First-principles data

RPBE//rev-vdW-DF2 gives the elementary step SiH3Cl* → SiH3* + Cl* on the Co/Si-terminated CoSi(100) surface precovered by 3.2 Me-amd nm⁻² (1.56 nm² cell, Me-amd: N,N'-dimethylacetamidinate) (remark: the layer rearranges into a lower form than its reference; the layer has a lower arrangement that the search missed) a transition-state energy relative to the separately adsorbed products of 1.59 eV. optB88-vdW//rev-vdW-DF2 predicts that SiH2Br2* dissociation to SiHBr2* and H* on Mo/Si-terminated t-MoSi2(110) (remark: the same calculation in rev-vdW-DF2 missed its lab check; it probably has a faster way to split; no saddle was found on the path) has an energy barrier of the proposed pathway from the adsorbed reactant of 0.01 eV and a maximum energy along the proposed reaction path, relative to the gas-phase reactant of -2.04 eV. ωB97X-D3(BJ) gives the saddle point for the gas-phase SiBr4 + In(CH3)3 → SiBr3CH3 + In(CH3)2Br ligand-exchange reaction (singlet path) a magnitude of the imaginary wavenumber of 236 1/cm and a Hirshfeld charge of the first reactant fragment of 0.00 e. DFT-r2SCAN predicts that a Be substitutional on Zr (BeZr) in monoclinic ZrO2 (space group P21/c, #14) (net spin 0 μB at charge 0 and 1 μB at charge -1, in a metastable form at charge -1) (remark: it has rearranged away from the named sites; the same atoms are lower as another defect; one charge is never the lowest (negative U)) has a ΔQ in the one-dimensional configuration coordinate diagram (0/-1) of 6.52 amu^½ Å and a ΔR_max between charge states 0 and -1 of 1.02 Å. harmonic transition-state theory on RPBE//rev-vdW-DF2 gives Co(CH2CHCH2)(CO)3_ad → Co(CH2CHCH2)(CO)2_ad + CO_ad on I-precovered CoSi2(111) (Si-term., 6.1 I_ad/nm²) (1.49 nm² cell) (remark: the barrier may be far too high, as the path may not begin at the reactant's lowest pose; the layer rearranges into a higher form than its reference, and a lower one may exist; the search may have missed a lower arrangement of the layer; no saddle was found on the path; may be too fast, as any rise to the separated fragments isn't counted) a log10 of the reactive sticking coefficient at 300 °C, neglecting site blocking by the layer of -23.5. r2SCAN+rVV10 gives a parallel bilayer of GaSe-type InS on ZrSe2 with its upper layer shifted 7/12 of the cell's long diagonal from AbC CaaC stacking (sites lettered from the bottom, anions in capitals, strained to a common lattice, AbC AbbA is at 1/3) (remark: not checked against measurements) an energy relative to AbC AbbA stacking of 19.67 meV per unit cell, a distance from the top atomic plane of the lower layer to the bottom atomic plane of the upper layer of 3.198 Å and a potential step (top vacuum minus bottom vacuum) of -20.4 mV. CCSD(T)//ωB97X-D3(BJ) gives the reaction HfF4(g) + SiHCl3(g) → Hf(SiCl3)F3(g) + HF(g) (remark: not checked against measurements; the saddle lies below the separated products; its basis overbinds saddles with such heavy atoms, so the barrier is probably too low) a ΔH‡(298 K) relative to separated reactants on the singlet surface of 201.7 kJ mol⁻¹. r2SCAN+rVV10 gives an m-HfO2 (001) slab in vacuum (P21/c, 6 cation layers) (2×1 cell, bare, doped with 2 In for Hf and 1 O vacancy per 53 Å² cell, dopants in the middle layers) (remark: not checked against measurements) an E_sol(In) per In, bixbyite In2O3 absorbed, monoclinic HfO2 expelled of 1.043 eV per In and a magnitude of the change in the vacuum-level step ΔE_vac due to doping of 0.51 eV. DFT-r2SCAN gives an O atom (bonded to 2 In, 1 Ga and 1 Zn; to 2 In and 1 Ga without the defect; 3.84 Å from the defect) at an O vacancy (charge 0; the missing O was bonded to 1 In, 1 Ga and 2 Zn; nearest metals Ga at 1.7 Å, Zn at 2.0 Å, In at 2.4 Å, Zn at 2.5 Å and Ga at 3.2 Å) in amorphous In-Ga-Zn oxide (In:Ga:Zn = 3:2:1) (remark: not checked against measurements; a learned potential made the glass; with the core hole its sign may differ) an O 1s binding energy shift in the initial-state approximation, relative to the O mean in the pristine film of 0.25 eV and an O 1s binding energy shift without final-state effects, relative to the same atom in the absence of the defect of 0.31 eV. DFT-r2SCAN predicts that bulk GaSb (F-43m) in which 1.56% of the gallium sites are occupied by silicon (impurity density 2.7×10²⁰ cm⁻³) (periodic array of neutral dopants, at the undoped r2SCAN+rVV10 lattice, no spin-orbit coupling) (remark: the same calculation in HSE06 missed its lab check; the sampled k-points may miss some valleys) has a blue shift of the absorption edge of the undoped host at the same electron concentration in jellium of 0.454 eV, an optical effective mass of the undoped host with the same number of electrons added in a jellium background of 0.152 m_0 and an unscreened ω_p of the jellium-compensated pristine host at equal electron concentration of 1.58 eV. DFT-r2SCAN gives the N–N complex (NO–NO) in ZrSiO4 (space group I41/amd, #141) (charge 0, atom: Zr with 2 N at 2.07 to 2.24 Å and 6 O at 2.10 to 2.41 Å, 2.1 Å from the defect) a ground-state partial charge on zirconium from Bader analysis of 2.61 e and a Zr Bader charge variation ΔQ with respect to the perfect lattice of -0.14 e. HISS gives interstitial N near the interface of Si4O5N2 on Si(001) (1.5 Å into the Si from interface 2, bonded to 3 Si at charge +1, bonded to 2 Si at charge -1, Fermi level at the VBM of Si, against N2 molecules) (remark: one site in one model; includes a wider rearrangement of the stack; the defect moves or rebonds away from this site; not checked against measurements) a ΔH_f (q = +1) of -0.89 eV. transition-state theory on r2SCAN+rVV10 gives a bismuth adatom on tungsten (100) (remark: this method missed its lab check on barriers; the slab's magnetism may be an artefact) a jump rate per path along the easiest diffusion direction at 25 °C of 0.00016 s⁻¹, a jump rate per path along the easiest diffusion direction at 100 °C of 0.29 s⁻¹, a jump rate per path along the easiest diffusion direction at 250 °C of 1500 s⁻¹ and a jump rate per path along the easiest diffusion direction at 400 °C of 170000 s⁻¹. LC-ωPBE-D3(BJ)/SMD//B3LYP-D4 predicts that the aqueous cleavage of the Ga-O bond of Ga(OH)2(H2O)-OGa(OH)2(H2O) (a cluster model of Ga2O3) by HCl (3 further explicit waters, etchant at 1 mol/L, its parts already together, a path on which the metal first binds the new group) (remark: this method missed its lab check; includes the metal's uptake of water; the metal may hold too few waters; forms with a further bridge, which can be much lower, were left out) has a ΔG of the reactant complex vs. separated reactants (25 °C) of -34.5 kJ mol⁻¹, a Gibbs free energy of the first transition state (Ga-Cl bond formation and H transfer) relative to the separated reactants at 25 °C of -24.5 kJ mol⁻¹ and a Gibbs energy ΔG of the post-reactive complex relative to the reactants at infinite separation (25 °C) of -39.3 kJ mol⁻¹. RPBE on r2SCAN geometries predicts that the recoil ejection of HfF from the surface of hydroxylated monoclinic HfO2(001), with 7.6 bridging OH per nm², then modified (OH replaced by F: 0.9 per nm²) (kick along the outward normal to the group HfF as a whole with ligands that it shared with its neighbours, which has 5 Hf-O and 1 F-Hf bonds to the surface and whose Hf lies 1.75 Å below the highest atom, 1.06 nm² cell at 0 K) (remark: not checked against measurements) has a neutral HfF removal energy at frozen geometry of 17.76 eV. r2SCAN on HSE06 geometries predicts that an Ir substitutional on Al (IrAl) in AlN (charge -2, spin 1, about C3v symmetry, nucleus: N with 3 Al at 1.84 Å and 1 Ir at 2.03 Å, 2.03 Å from the atom with the most spin) (remark: in a test radical the isotropic part was over 25% off the all-electron value) has an a_iso(¹⁴N) of 3.86 MHz and a ¹⁴N dipolar HFCC A_dip (A∥ = A_iso + 2A_dip) of -2.10 MHz. DFT-PBEsol gives a perfect crystal of L12 Al3Sc (pulled normal to (210) at 0 K with the lateral lattice held and no shear, in its smallest cell, which allows no slip, tension positive) a normal traction at 18% strain of 14.9 GPa, a normal traction at 21% strain of 15.6 GPa, a normal traction at 24% strain of 16.0 GPa, a normal traction at 27% strain of 16.3 GPa, a normal traction at 30% strain of 16.5 GPa and a normal traction at 33% strain of 16.6 GPa. DFT-r2SCAN gives the In–Li complex (InGa–LiGa) in β-Ga2O3 (space group C2/m, #12) (charge -2, on the Ga site with 6 O at 1.94 to 2.07 Å) (remark: such values missed their lab check) an initial-state O 1s core-level shift ΔE_B with respect to the perfect crystal for the atom at 1.4 Å from the defect centre of -1.52 eV, an initial-state O 1s core-level shift ΔE_B with respect to the perfect crystal for the atom at 1.5 Å from the defect centre of -1.51 eV, an initial-state O 1s core-level shift ΔE_B with respect to the perfect crystal for the atom at 2.4 Å from the defect centre of -1.64 eV, an initial-state O 1s core-level shift ΔE_B with respect to the perfect crystal for the atom at 2.6 Å from the defect centre of -0.84 eV, an initial-state O 1s BE shift vs. pristine bulk (one atom at 2.7 Å from the defect center, lower-valued of 2 distinct environments there) of -1.44 eV and an O 1s BE shift vs. defect-free bulk in the initial-state approximation (single atom 2.7 Å from the defect centre, higher-valued of 2 environments at this distance) of -0.80 eV. DFT-r2SCAN predicts that Sb on Hf's site in amorphous Hf41Si11N48 (mean over sites) (remark: a learned potential made the glass) has a net atomic charge of Sb from Bader analysis of 0.23 e, a volume enclosed by the zero-flux surfaces around Sb of 23.8 Å^3, a magnetic moment on Sb of 0 μB and a nearest-neighbor distance of Sb of 2.25 Å. DFT-HSE06 predicts that the S–vacancy complex (SN–VB) in BN (space group F-43m, #216) (charge -1, spin 1/2, about C3v symmetry, nucleus: N with 4 B at 1.55 to 1.60 Å, 4.81 Å from the atom with the most spin, mean of 3 alike) has an integrated p spin density inside the atomic PAW sphere of 0.009 electrons. DFT-r2SCAN gives a Ga atom (bonded to 4 O; 3.73 Å from the defect) at an O vacancy holding one H (charge +1; as H on metal; the missing O was bonded to 1 In and 2 Ga; nearest metals Ga at 1.6 Å, In at 2.5 Å, Ga at 2.8 Å, Ga at 2.8 Å and In at 3.2 Å) in amorphous In-Ga-Zn oxide (In:Ga:Zn = 2:3:1) (remark: not checked against measurements; a learned potential made the glass; includes a lasting rearrangement of the glass; without the cell's charged background, about 0.2 eV higher per unit of positive charge; with the core hole its sign may differ) a Ga 1s binding energy shift in the initial-state approximation, relative to the Ga mean in the pristine film of 0.00 eV and a Ga 1s binding energy shift without final-state effects, relative to the same atom in the absence of the defect of 0.07 eV. optB88-vdW//rev-vdW-DF2 predicts that the surface reaction CH2CHCH(ads) + O(ads) → CHCHCH(ads) + OH(ads) on Ir(100) (remark: the same calculation in rev-vdW-DF2 missed its lab check) has an activation energy E_a (reference: reactants adsorbed separately) of 1.04 eV. optB86b-vdW predicts that a bilayer of GaSe-type GaInSe2 (Se-Ga-In-Se from the bottom) on ZrSe2 sliding from AbC AccA to AbC BaaB stacking (sites lettered from the bottom, anions in capitals, strained to a common lattice) (remark: not checked against measurements) has a lattice constant of 3.826 Å, a change in electrostatic potential difference across the slab (vacuum above minus vacuum below) of -106.7 mV and a switchable out-of-plane polarization P_2D (half the absolute change in dipole per area) of 0.472 pC/m. LAK on r2SCAN geometries gives the P-4m2 phase of GaAlAs2 with carbon substituted for 3.12% of its arsenic atoms (6.8×10²⁰ dopants per cm³) (ordered alloy, periodic array of neutral dopants, at the undoped r2SCAN lattice, no spin-orbit coupling) (remark: the same calculation in HSE06 missed its lab check) a hole optical effective mass along c from the rigid bands of the pristine host at equal carrier density of 0.498 m_0 and a m*_opt ⊥ c (rigid-band model of the undoped host at the same hole density) of 0.499 m_0.